Simulation summary

Crystal & Space group & Case & Functional & Remark & Result \\
\hline
Ni$_3$Se$_4$O$_{10}$Cl$_2$ & #12 & $\mathrm{V_{O}}^{0}$ (site 1 of 3), 38-atom cell & r2SCAN meta-GGA & not the ground state & total spin magnetic moment of the cell 12 μB; maximum local spin moment 1.675 μB \\
SrCu2SiS4 & I-42m & Ge substituting for Si, 1 in 4 & PET-MAD-S 1.6 (machine-learned potential) & - & ΔE$_{sub}$ 1.11 eV \\
MgLaRh$_4$ & #216 & $\mathrm{Rh_{Mg}}^{0}$, 24-atom cell, from the pure elements & MACE-MPA-0 (machine-learned potential) & - & E$_{form}$ 1.99 eV \\
CdHgOSe (100) & #29 & 16.7 Å film & DFT-LDA & - & EA 5.46 eV \\
wollastonite-type calcium metagermanate & - & $\mathrm{Sn_{Ge}}$ (site 2 of 3), 1 in 6 & HSE06 hybrid DFT & - & calculated largest gap near E$_F$ 4.982 eV; calculated highest occupied to lowest unoccupied eigenvalue gap 4.982 eV \\
Al$_2$Te$_5$ & #12 & atomically thin sheet, 2 layers & HSE06+D3 & - & calculated E$_g$ 1.71 eV \\
Sr$_2$GaSbP & #11 & - & r2SCAN+SOC & - & density of states within about 0.2 eV of the Fermi energy 0.382 states/eV per atom \\
Cs$_2$AgCuO$_4$ (010) & #38 & 10.4 Å film & HSE06 hybrid DFT & - & surface formation energy 0.15 J m⁻² \\
Hf$_5$Si$_3$ & #193 & $\mathrm{Pb_{Si}}$, 1 in 12 & AM05 & - & density of states within about 0.4 eV of the Fermi energy 0.505 states/eV per atom \\
Zr$_2$Nb$_2$Fe$_4$As$_3$P & #6 & - & HSE03 & - & calculated E$_g$ 0.00 eV \\
aluminium oxychloride & - & atomically thin sheet & HLE17 & - & valence band maximum below the vacuum level 9.98 eV \\
lacunar spinel V$_4$GaS$_8$ (001) & #216 & 14.3 Å film & r2SCAN+rVV10 & - & density of states within about 0.2 eV of the Fermi energy 0.565 states/eV per atom \\